Calculated properties

Al$_{2}$PAs in R3m, No. 160 | PBE (remark: doubtful: it includes the strain energy of another functional's geometry) | energy of formation: -0.5 eV per atom
SbBP2 in P3m1, at 4.5 GPa | LDA | density of states within about 0.4 eV of the Fermi level: 0.296 states/eV per atom
VTa$_{2}$NbO$_{8}$ (vanadium tantalum niobium oxide) in Pm, No. 6 | r²SCAN | net moment: 0.2 μB per atom
layered TiLiO$_{2}$ in R$\bar{3}$m, No. 166, with the lattice vectors of LiCrO$_{2}$ | PBEsol | mean distance to the nearest neighbour: 2.047 Å | mean distance from the Ti site to its 6 nearest neighbours: 2.039 Å
Cu$_{3}$CSe in Amm2, No. 38 | PET-MAD-S 1.6 (machine-learned potential) | lowest optical phonon at the zone centre (negative if imaginary): 47.74 cm⁻¹
cupric fluoride (CuF$_{2}$) in Pbca, No. 61, -0.5% uniaxial strain parallel to [100] | rVV10 | net moment: 0.0 μB per atom
BeHgF3 in Pm-3m | PBEsol | energy of formation: -1.9 eV per atom
Ru$_{2}$Cl$_{3}$Br$_{3}$ in Amm2, No. 38, +2.4% isotropic strain within the (001) plane | PBE | computed band gap: 0.0 eV